{"formula": "ZnGaAsS", "sg": "R3m", "xc": "r2SCAN+rVV10", "shear modulus G [GPa]": 42, "elastic modulus [GPa]": 106}
{"formula": "Lu2ScNi9", "sg": "R3m", "xc": "r2SCAN", "shear modulus G [GPa]": 69, "elastic modulus [GPa]": 181}